formula  space group  theory  remark  result
Ca3Er2PuN6  C2/m, #12  HSE06  4f levels left out  calculated Eg (direct) 1.76 eV
Sr2Mg2As3  C2/m, #12  r²SCAN+rVV10  -  elastic shear modulus 35.8 GPa; elastic modulus 86.9 GPa; Poisson's coefficient ν 0.21; calculated density 4.14 g/cm³; bulk modulus B 50.4 GPa; universal anisotropy index A^U 0.11